Computed values

Within ωB97M-V//r2SCAN+rVV10, the etch step (*O)3SiF + HF(g) → (*O)2SiF2 + *OH (HF breaking the Si-O back bond) on amorphous SiO2 surface bearing 4.1 OH per square nanometre (at a site where one Si atom starts bonded to F at 1.58, O at 1.60, O at 1.61, O at 1.63 Å, 1.45 nm² cell) (remark: not checked against measurements; one patch of a glass that a learned potential made; one site of one small amorphous model; the reference surface relaxed to a lower form; the surface is metastable, as it has a lower form) is found to have an adsorption energy of the reactant in the initial state, negative when bound of -0.44 eV and a reaction energy relative to the separated reactants of -1.32 eV.
Within ωB97M-V//r2SCAN+rVV10 with a CCSD(T) cluster correction, the reaction SiH4(g) + H* → SiH3* + H2(g) (exchange with a surface group; the molecule's Si atom gives one of its own H atoms to the leaving group, and takes the surface's) at a surface Si atom on H-covered Si(001)-2×1, strained by −1.5% in its plane (2.29 nm² cell) (remark: not checked against measurements) is found to have a ΔE_ads before reaction (negative if bound) of -0.24 eV, an E(separated products) − E(separated reactants) of -0.14 eV, a product-complex energy relative to the separated reactants (products adsorbed, not yet desorbed) of -0.19 eV and a desorption energy E_des (gaseous product) of 0.05 eV.